Simulation summary

[HSE12s+SOC] La3AuZn2, (110) film, about 8 Å thick: calculated band gap = 0.00 eV
[r2SCAN+SOC] yttrium zirconium germanide (YZrGe) (P4/nmm), (100) slab, 8.3 Å film: calculated band gap = 0.00 eV
[r2SCAN+D3(BJ)] NbTa8 (I4/mmm): calculated band gap = 0.00 eV
[DFT-HSE06] intermetallic Sc2PdGa3(10-10) (P63/mmc), 9.1 Å film: calculated band gap = 0.00 eV
[DFT-HSE06] tin cobalt germanide (SnCoGe) (F-43m): calculated band gap = 0.00 eV
[r2SCAN+rVV10] Cu2CrS4 (I-42m), sheet, 2 layers: calculated band gap = 0.44 eV
[DFT-HSE06] intermetallic Ta4WRu (P4/mmm): calculated band gap = 0.00 eV
[HISS] intermetallic ScAuIn(11-20) (P-6m2), 11.6 Å film: calculated band gap = 0.00 eV
[DFT-PBEsol] calcium manganese iron silicide (CaMnFeSi2) (I-4m2): calculated band gap = 0.00 eV
[DFT-HSE06] NiSn3 (P63/m), (0001) surface, 5.9 Å film: calculated band gap = 0.00 eV
[DFT-HSE06] nickel germanide (Ni5Ge) (Cmme), (110) slab, 4.0 Å film: calculated band gap = 0.00 eV
[HSEsol+SOC] AuGeTe4, (100) surface slab, about 10 Å thick (on the ordered crystal's own axes), with S for the outermost Te: calculated band gap = 0.00 eV
[DFT-PBEsol] TiV (P4/nmm): calculated band gap = 0.00 eV
[DFT-HSE06] titanium rhodium arsenide (TiRhAs) (F-43m): calculated band gap = 1.70 eV
[DFT-PBEsol] SrCaTi2O6 (I-42m), (100) surface, 8.1 Å film: calculated band gap = 2.47 eV
[DFT-HSE06] magnesium lanthanum phosphide (MgLa2P2), (100) surface slab, about 12 Å thick (on the ordered crystal's own axes), with Y for the outermost La: calculated band gap = 0.00 eV